Calculated properties

amorphous SiO2 covered with Si-CH3 at 4.1 per 100 Å², one impact of a neutral 15 eV Ar atom, incident along the normal, aimed at a point 0.1 Å from the highest Si atom, on a line that passes 1.28 Å from H 1.7 Å above the top and 1.40 Å from C 0.8 Å above the top, slab at 0 K, at the moment of the greatest force on the projectile | r²SCAN molecular dynamics (remark: one trajectory, not a mean; a learned potential made the glass) | force F exerted on the projectile 18.1 eV/Å | distance between the projectile and the nearest Si atom 1.79 angstrom | depth z of the projectile (z = 0 at the topmost host atom, z > 0 below) -1.18 angstrom
Si(100)-(2×1), with one OH and one H on each dimer, and every OH on the same side of the row, after 3.4 exchanges per nm² of OH for Cl, one impact of a neutral 25 eV Ar atom, incident along the normal, on a line that passes 1.39 Å from Cl 1.9 Å above the top and 1.74 Å from Si 0.1 Å below the top, slab at 0 K, at the moment of the greatest force on the projectile | r²SCAN molecular dynamics (remark: one trajectory, not a mean) | force F exerted on the projectile 17.7 eV/Å | distance between the projectile and the nearest Cl atom 1.90 angstrom | depth z of the projectile (z = 0 at the topmost host atom, z > 0 below) -2.75 angstrom | projectile KE 16.38 eV
rearranged form of bare β-Si3N4(0001), one impact of a neutral 25 eV Cl atom, incident along the normal, aimed at a point 0.1 Å from the highest Si atom, on a line that passes 0.10 Å from Si 0.6 Å below the top and 1.66 Å from N at the top, slab at 0 K, at the moment of the greatest force on the projectile | r²SCAN molecular dynamics (remark: one trajectory, not a mean) | force F exerted on the projectile 64.5 eV/Å | distance between the projectile and the nearest Si atom 1.41 angstrom | depth z of the projectile (z = 0 at the topmost host atom, z > 0 below) -0.75 angstrom | projectile KE 6.46 eV
reconstructed amorphous Al2O3 with F, one impact of a neutral 35 eV Ar atom, polar angle 0°, aim offset 0.1 Å from the middle of the largest open gap between the top atoms, incoming line 0.39 Å from Al (1.4 Å below top) and 1.55 Å from O (0.9 Å below top), 0 K substrate, at the moment the projectile feels the largest force | r²SCAN molecular dynamics (remark: one trajectory, not a mean; a learned potential made the glass) | force F exerted on the projectile 62.5 eV/Å | distance between the projectile and the nearest Al atom 1.44 angstrom | depth z of the projectile (z = 0 at the topmost host atom, z > 0 below) 0.11 angstrom | projectile KE 10.23 eV